| compound | symmetry | case | functional | remark | maximum zone-center phonon frequency (no LO-TO splitting) [cm⁻¹] |
|---|---|---|---|---|---|
| MgTa4InC2 | P-6m2 | - | PET-OMat-S (machine-learned potential) | without LO-TO splitting | 672 |
| Ge2 Nb1 Zr2 | P4/mbm | - | SevenNet-l3i5 (machine-learned potential) | without LO-TO splitting | 262 |
| Ag1 Pd4 Sn1 | F-43m | - | GGA-PBEsol | without LO-TO splitting | 318 |
| Co3 Ga6 Ni2 Rh1 | I4/mmm | - | r²SCAN | doubtful; without LO-TO splitting | 254 |
| Ba1 Pt1 Si3 | I4mm | under biaxial strain of -3% in the (001) plane | PET-OMAD-S (machine-learned potential) | without LO-TO splitting | 350 |
| Br5 Cs2 In1 | P4/mmm | - | GGA-PBEsol | without LO-TO splitting | 193 |
| K1 Te2 Zr1 | R3m | - | HSE | without LO-TO splitting | 228 |
| As1 Ba1 Y1 | I4/mmm | - | PET-MAD-S 1.6 (machine-learned potential) | without LO-TO splitting | 176 |
| C12H12S4 | P21/c | at 2 GPa | rVV10 | doubtful: the cell isn't fully relaxed; without LO-TO splitting | 3041 |
| Ir1 Li1 O6 Pb2 | R3 | - | HSE | without LO-TO splitting | 559 |
| La3Pd2 | I4/mmm | - | HSE | doubtful: it relaxed to a cell whose proportions differ from the given one's by over 8%; without LO-TO splitting | 111 |
| Cd1 Ge1 Rb4 Sn1 Zn1 | Cm | - | MACE-MPA-0 (machine-learned potential) | without LO-TO splitting | 210 |
| HgMn2GeO6 | R3 | - | PET-OMat-S (machine-learned potential) | without LO-TO splitting | 591 |
| Al1 C2 Ti1 V2 | P6₃/mmc | - | GGA-PBEsol | without LO-TO splitting | 695 |
| Co1 Ni5 Pd1 | Imm2 | - | PET-OMat-S (machine-learned potential) | without LO-TO splitting | 266 |
| Al3 In1 P1 Sb3 | Pmm2 | - | GGA-PBEsol | without LO-TO splitting | 364 |